Task: estimate the GGA-PBEsol result for cubic FePtNi₆ (space group Fm3̄m, cubic).
Answer: energy of mixing from PtNi3 and FeNi3 in the Pm-3m structure 13.33 meV/atom, Poisson's ratio (Hill average) 0.302, longitudinal speed of sound in a polycrystal 5.777 km/s, transverse speed of sound in a polycrystal 3.075 km/s and elastic Debye temperature 457.2 K